DFT results

Cl substituting for Ir at the coincidence interface of IrAl(110) with O-terminated α-quartz SiO2(0001) (one solute atom per 1.27 nm², matched at 10:6 surface cells, rotated by 0°, SiO2 strained by 1.4% and -0.6%) was studied in r2SCAN (remark: not checked against measurements; an idealized interface, with no sites tried inside the SiO2; the partner has distorted; the host has moments that may be an artifact; the solute relaxes over 1 Å off that site), where its lowest segregation energy, referenced to a substitutional site in bulk IrAl (negative values favour segregation) equals -5.60 eV.
S substituting for Al at the Σ5 (310)[001] symmetric tilt grain boundary in CsCl-type IrAl (substituting on the most compressed Al site, one solute atom per 0.85 nm²) was studied in r2SCAN (remark: not checked against measurements), where its bulk-to-segregation-site energy difference for the solute, substitutional in bulk IrAl as reference (negative = exothermic segregation) equals -0.72 eV.